First-principles data

Crystal & Symmetry & Case & Functional & Remark & Result \\
\hline
SiGe8C & #8 & - & r²SCAN & - & density of states within about 0.4 eV of the Fermi level 0.069 states/eV per atom \\
CoNi4 & #166 & - & MEAM (force field) & - & bulk modulus 201 GPa \\
Mg2Sc2Ir4B & #139 & - & r²SCAN & - & volume 15.2 Å³/atom \\
Ga2SnBi2 & #139 & Ag at the Bi position, 1 in 10 & PET-OMat-S (machine-learned potential) & - & substitution energy 0.02 eV \\
Ti2NbPt3 & #74 & - & GGA-PBEsol & - & bulk modulus 229 GPa \\
Sr7Ca3 & #12 & - & GGA-PBEsol & - & density of states within about 0.4 eV of the Fermi level 1.344 states/eV per atom; shear modulus (Hill average) 6.24 GPa; Young's modulus (Hill average) 16.24 GPa; Poisson's ratio (Hill average) 0.302 \\
Fe2Co3Ni2 & #160 & - & optPBE-vdW & - & density of states within about 0.2 eV of the Fermi level 1.063 states/eV per atom; spin polarisation near the Fermi level -64.08 %; largest spin moment on one atom 2.452 μB \\
Cu2CoBr4 & #121 & - & r2SCAN+rVV10 & - & volume 24.2 Å³/atom \\
CaCu4In & #216 & Zr at the Ca position, 1 in 4 & LDA & doubtful: it includes the strain energy of another functional's geometry & substitution energy -0.31 eV \\
Cr2Ag2SbS6 (010) & #12 & 16.1 Å film & TM & doubtful: it includes the strain energy of another functional's geometry & surface energy 0.62 J/m2 \\
AgCuIn4 & #69 & neutral In vacancy (site 2 of 2), 24-atom cell, from the pure elements & PET-OMat-S (machine-learned potential) & - & formation energy 0.59 eV \\
Rb4CaBr6 & R-3c & neutral Rb vacancy (6-fold site), 44-atom cell & r²SCAN & - & mean outward shift of the defect site's first shell of neighbours 0.025 Å; largest shift of a host atom 0.093 Å \\
monoclinic CaGe2O5 & - & K at the Ca position, 1 in 4 & r²SCAN & - & substitution energy 5.54 eV \\
Mg2Si3O8 (110) & #12 & 14.2 Å film & rSCAN & - & ionization potential 7.70 eV \\
Ni2HfGe2 (100) & #139 & 5.7 Å film & HSE & - & calculated band gap 0.00 eV \\
NaAg2Cl3 (100) & #139 & 5.8 Å film & MS1 & - & ionization potential 5.40 eV \\
Pd6CuGa & #123 & neutral N in an interstitial position, 32-atom cell & r²SCAN & doubtful: the cells may differ in a second way, such as a distortion that only some of them made, so their differences needn't come from the stated change & density of states within about 0.4 eV of the Fermi level 0.797 states/eV per atom \\
ScAgGa & #157 & neutral H in an interstitial position, 27-atom cell & GGA-PBEsol & - & density of states within about 0.4 eV of the Fermi level 0.477 states/eV per atom \\
GaBAs2 & #122 & Be at the Ga position, 1 in 16 & GGA-PBEsol & - & calculated widest gap near the Fermi level 0.779 eV; calculated gap between filled and empty levels 0.000 eV \\
CdHgSeTe & #115 & As at the Te position (next to 4 Hg), 1 in 8 & HSE & - & calculated widest gap near the Fermi level 0.350 eV; calculated gap between filled and empty levels 0.000 eV \\
In8P5As3 & P3m1 & neutral In interstitial, 48-atom cell, from the pure elements & vdW-DF-cx & doubtful: it includes the strain energy of another functional's geometry & formation energy 2.22 eV \\
SrHOBr (010) & #12 & 8.5 Å film & GGA-PBEsol & - & surface energy 0.41 J/m2 \\
YNiGa2 & #63 & - & HSE & - & calculated band gap 0.00 eV \\
antiperovskite MgCo3C & Pm-3m & Cu substituting for Mg, 25% Cu & AM05 & - & density of states within about 0.4 eV of the Fermi level 1.094 states/eV per atom; spin polarisation near the Fermi level -34.83 %; net spin moment of the cell 5.049 μB; largest spin moment on one atom 0.450 μB \\
Pb3CdSSe3 & P4mm & - & GGA-PBEsol & - & volume 26.4 Å³/atom \\
Ti3Pt & #223 & Ca at the Ti position, 1 in 24 & r²SCAN & - & lattice constant a 5.057 Å; mean distance from the doped site to its 14 nearest neighbours 3.024 Å; change in volume per atom 2.076 % \\
YAgSe2 & P-3m1 & (11-20) surface, 4.0 Å film & HSE06+BSE & - & binding energy of the lowest direct exciton 1.131 eV; energy of the lowest bright exciton 2.048 eV \\
Ba2LaSbO6 & C2/m & N substituting for O (4-fold site), 1 in 24 & GGA-PBEsol & - & net spin moment of the cell 1 μB; largest spin moment on one atom 0.632 μB \\
Ta8Ni (110) & #139 & 13.5 Å film & r2SCAN+rVV10 & - & work function 4.99 eV \\
Mo4Se5Te3 & #8 & S at the Se position (site 1 of 5), 20% S & B3LYP & - & calculated widest gap near the Fermi level 1.600 eV; calculated gap between filled and empty levels 1.600 eV \\
CaMg3 & #194 & Sr at the Ca position, 1 in 12 & GGA-PBEsol & - & substitution energy 0.19 eV \\
TiIrSi & #62 & Co at the Ti position, 1 in 8 & PBEsol+DMFT & - & largest lasting moment of a d shell in the paramagnet 0.653 μB; largest instantaneous moment of a d shell 1.604 μB \\